Simulation summary

Crystal	Space group	Case	Functional	min. optical phonon freq. at Γ (imag. as negative) [cm-1]
LaPdGe2Si	I4mm	-	r2SCAN	95.31
SiO2	I41/amd	-	PBEsol	337.5
SnReS2Se2	P-6m2	-	r²SCAN+rVV10	17.46
LiSb3O4Cl2	Amm2	ε_biax = +1% in the (100) plane	PBEsol	79.22
Ga2Al5As2Sb5	R3m	+2.4% uniaxial strain along [0001]	PET-OMat-S (machine-learned potential)	28.81
Te2As2Se	R-3m	-	MACE-MPA-0+D3(BJ) (machine-learned potential)	60.57
Mg2NH	R-3m	-	HSE06	297.6
Ti-Nb-Ni-Zn compound TiNbNi2Zn2	P-3m1	uniaxial [1-100] strain of +2%	PBEsol	104.1
Ir-Cd compound Ir2Cd3	P-3m1	at the lattice parameters of Ir2In3	PBEsol	76.74
Al2SeS	P3m1	on the lattice of Ga2SeS	MACE-MPA-0+D3(BJ) (machine-learned potential)	25.64
titanium tantalum cobalt silicide (TiTaCo2Si2)	Amm2	-3.6% (010) biaxial strain, out-of-plane dimension fixed	PBEsol	121.6
nickel boride (NiB4)	R-3m	ε_biax = -2% in the (0001) plane	HSE06	293.1